compound; space group; system; theory; remark; result
HfSi2; Cmcm; Si vacancy, site of multiplicity 4 and symmetry m2m, lowest such form found; r²SCAN + dilute-defect thermodynamics; this method missed its lab check on diffusion in compounds; "apparent defect formation energy at 300 °C, stoichiometric composition 0.63 eV; apparent defect formation energy at 300 °C, 0.2 at.% excess Hf 0.00 eV; apparent defect formation energy at 300 °C, 0.2 at.% excess Si 0.94 eV"
SiHCl2* → SiCl2* + H* step on the Ni-terminated δ-Ni2Si(100) slab (axes b < a < c); -; -; harmonic transition-state theory on rev-vdW-DF2; this method missed its lab check on barriers; "log10 of the forward rate constant in s⁻¹ at 200 °C 11.1; log10 of the forward rate constant in s⁻¹ at 300 °C 11.5; log10 of the forward rate constant in s⁻¹ at 400 °C 11.8; log₁₀(k_−1/s⁻¹), reverse step, per site with θ = 1 for each reacting adsorbate, T = 300 °C 12.6"